At the DFT-r2SCAN level, cubic TaCoCuAl (F-43m) shows a bulk elastic modulus of 203 GPa. According to DFT (LDA), V5WN6 (P-62m) (remark: doubtful: the cell and its end members may not have kept one structure) has a mixing enthalpy with respect to P-6m2 WN and P-6m2 VN of -67.23 meV per atom. According to HISS, trigonal ordered Sc₁.₅Ga₀.₅YN₃ (P3m1) (at the lattice parameters of Sc₃In₂GaN₆) has a calculated lowest direct bandgap of 4.191 eV. According to DFT-HSE06, hexagonal V₂GeN (P6₃/mmc) has a D(E) averaged from about 0.2 eV below to about 0.2 eV above E_F of 0.635 states/eV per atom, a VRH shear modulus G of 81.59 GPa, an E_Hill of 215.0 GPa, an elastic constant C11 of 268.1 GPa, an elastic constant C12 of 157.4 GPa and an elastic constant C13 of 153.3 GPa. According to HISS+SOC, Cs2SrF4 (I4/mmm) (+0.5% biaxial strain in the (001) plane) has a calculated energy band gap of 8.6 eV. According to DFT-PBEsol, GaB3PAs3 (Cm) has a v_t (polycrystal) of 4.407 km s⁻¹ and an elastic-constant Debye temperature T_D of 586.5 K. According to DFT-HSE06, CaCu4Sb2 (R-3m) has a heat of formation of -0.4 eV per atom. According to MACE-MPA-0 (machine-learned potential), tetragonal YZr₂Ni (P4mm) has a heat of formation of -0.2 eV per atom. At the HSE12s level, MgCd2ZnSO3 (Pm) (+0.8% uniaxial strain along [010]) shows an atomic volume of 16 Å³ per atom. At the GFN1-xTB (tight binding) level, trigonal SnGeSi₄ (P3m1) (pressurized to 4 GPa) shows an atomic volume of 23 Å³ per atom. According to HSE06+D3(BJ), rhombohedral As₂Sb₂S₃ (R-3m) has a calculated energy band gap of 0.0 eV. According to PET-OMat-S (machine-learned potential), LiBeSb (P63mc) has a heat of formation of -0.3 eV per atom.